## β-Si3N4(0001) with 6.0 NH2 and 6.0 NH per nm², band of the Si-N stretch of NH2 bonded to Si (2 modes per cell) at the reacting site after the step N-H* + Mo(NtBu)2(NMe2)2 → N-Mo(NtBu)2(NMe2)* + HNMe2, 1.5 nm² cell
DFT-PBEsol results
remark: not checked against measurements; the product may have lower forms
IR intensity per cell with the field normal to the surface: 0.2 km/mol

## amorphous SiO2 surface model (OH coverage = 4.1 nm⁻²), band of the O-H stretch of hydrogen-bonded OH bonded to Si (the highest in wavenumber of 3 such; one mode per cell) at the reacting site before the step O-H* + (O)2Hf(NEtMe)2* → (O)3Hf(NEtMe)* + HNEtMe (earlier: Hf(NEtMe)4 binds at O-H and loses NEtMe as HNEtMe, then the grafted group loses NEtMe as HNEtMe to another O-H), computational cell 1.5 nm² in area
rev-vdW-DF2 results
remark: not checked against measurements; one small patch, and a learned potential made the glass
IR intensity per cell with the field normal to the surface: 3.5 km/mol

## 2×1-reconstructed (100) face of silicon with one hydrogen atom chemisorbed on every dimer atom, band of the antisymmetric stretch of H bonded to two B (the higher in wavenumber of 2 such; one mode per cell) at the reacting site after the step Si-H* + B2H6 → Si-B2H5* + H2, computational cell 1.2 nm² in area
rev-vdW-DF2 results
remark: not checked against measurements; the product may have lower forms
IR intensity per cell with the field normal to the surface: 0.1 km/mol

## aminated monoclinic HfO2(001) with 3.8 bridging NH2 and 3.8 bridging OH per square nanometre, band of the scissor of NH2 bonded to two Hf (one mode per cell) at the reacting site after the step N-H* + MoO2Cl2 → N-MoO2Cl* + HCl, computational cell 1.1 nm² in area
rev-vdW-DF2 results
remark: not checked against measurements; the product may have lower forms
IR intensity per cell with the field normal to the surface: 11 km/mol

## amorphous InGaZnO4 surface model (OH coverage = 6.9 nm⁻²), band of the Sn-O stretch of OH bonded to Sn (one mode per cell) at the reacting site after the step O-SnMe3* + H2O → O-SnMe2(OH)* + CH4 (earlier: SnMe4 binds at O-H and loses Me as CH4), computational cell 1.2 nm² in area
rev-vdW-DF2 results
remark: not checked against measurements; one small patch, and a learned potential made the glass; the product may have lower forms
IR intensity per cell with the field normal to the surface: 0.0 km/mol

## bare Ru(0001), band of the Ru-W stretch of W bonded to four F and three Ru (mixed with the Ru-F stretch of F bonded to Ru and W; one mode per cell) at the reacting site after the step WF5* → WF4* + F* (earlier: WF6 dissociates at its bond to F), 1.0 nm² cell
rev-vdW-DF2 results
remark: not checked against measurements; the product may have lower forms
IR intensity per cell with the field normal to the surface: 7.6 km/mol